Simulation summary

## Pt<sub>4</sub>BaSi<sub>4</sub>, thin (100)-oriented layer, about 13 Å thick (on the ordered crystal's own axes), with Ir for the outermost Pt
LDA results
remark: doubtful
density of states N(E) averaged over approximately E<sub>F</sub> ± 0.2 eV: 0.325 states/eV per atom

## MgLaIrGe2 in I-4m2, (100) surface, 12.5 Å film
r2SCAN+SOC results
theoretical bandgap energy: 0.0 eV